First-principles data

Crystal & Symmetry & System & Method & Remark & Result & experimental value \\
\hline
L12-ordered Au₃Ag & - & - & WC & doubtful & density of states within about 0.2 eV of the Fermi level 0.268 states/eV per atom; mean Fermi velocity 10.09 10⁵ m/s & - \\
AuNi3 & Pmmm & - & GGA-PBEsol & - & volume 12 Å³ per atom & - \\
rhombohedral Pb₂SnTiO₆ & R3m, #160 & - & r²SCAN & - & mean electron effective mass 0.99 electron masses & - \\
monoclinic BiSb₃Se₂Te₄ & Cm, #8 & - & GGA-PBEsol & - & volume 31 Å³ per atom & - \\
trigonal GeGa₂Sb₂Se₇ & P3m1, #156 & - & r2SCAN+rVV10 & - & theoretical band gap 0.2 eV & - \\
TiSe2 & - & sheet, -1.5% biaxial strain in its plane & GGA-PBEsol & - & work function 5.3 eV & - \\
trigonal Mg₄As₂O₉ & P3̄, #147 & - & HSE03 & - & theoretical smallest direct gap 2.708 eV & - \\
AgGaS2 & Pmn21 & on the lattice of InGaS2 & HSE & - & theoretical band gap 1.0 eV & unstrained AgGaS2 (phase not stated): band gap 2.7 eV (direct) \\